Calculated properties

Task: estimate the rev-vdW-DF2 on r²SCAN+rVV10 geometries result for one Ar atom in Si-rich a-SiN:H with 13 at.% H (Si52N56H16 model) (guest in the most stable position of one cell, its centre 2.47 Å from the nearest atom of the empty glass, nearest guest–host pair Ar–H at 2.62 Å) (remark: not checked against measurements; the glass is a bond-switching model).
Answer: solution energy (from the free gas, negative if bound) 0.04 eV